First-principles data

With ωB97X-D3(BJ), we obtain for the transition state of the gas-phase protolysis MnCp2 + HCOOH → Mn(HCOO)Cp + CpH (sextet path) a r(Mn–C) for the bond being broken of 2.41 angstrom, a Mayer bond index of the breaking Mn···C bond of 0.73, a r(H–O) for the bond being broken of 1.26 angstrom, a Mayer bond index of the breaking H···O bond of 0.43, a Mn-O distance (forming bond) of 2.05 angstrom and a forming-bond Mn-O Mayer BO of 0.38.